Calculated properties

Gd6IrCl11 [C2/m, #12], Gd-155 Mossbauer data
functional: r2SCAN+rVV10
mean IS (vs. SmPd<sub>3</sub> source): 0.61 mm/s